Calculations on Cl_O–La_Zr in baddeleyite (zirconium oxide) (charge 0, on the O site with 3 Zr at 2.05 to 2.16 Å, atom: Zr with 6 O at 2.05 to 2.30 Å and 1 Cl at 2.46 Å, 2.5 Å from the defect) with r2SCAN meta-GGA yield a Bader charge of Zr (ground state) of 2.60 e and a change in the Bader charge of Zr (from the perfect crystal) of -0.06 e.